compound, space group, case, functional, remark, result
triclinic NaGe28MoTe6Se24, P1, -, r²SCAN, -, G 20 GPa; Young's modulus 46 GPa
tetragonal ThV2SiCP, P4/mmm, -, r²SCAN, -, formation energy -0.8 eV atom⁻¹
orthorhombic Sc2HfNi4Ge2Si2, Immm, -, r²SCAN, -, average vacancy-set energy 2.06 eV
rhombohedral Be4BPS4, R3m, (11-23) surface plane, r²SCAN, may be polar, γ_surf 1.0 J m⁻²
orthorhombic NaNb2O4, Pmmn, (010) surface plane, r²SCAN, -, E_vac − E_F 1.5 eV
Li15CuNi4(PO4)8, P1, -, r2SCAN+U, -, ρ 2.99 g/cm3; formation energy with respect to competing phases 47 meV/atom
SrSi8As3, C2/m, -, r²SCAN, -, volume per atom 23 Å3/atom
wurtzite lithium fluoride, -, -, r²SCAN, -, total magnetic moment per atom 0.0 μB per atom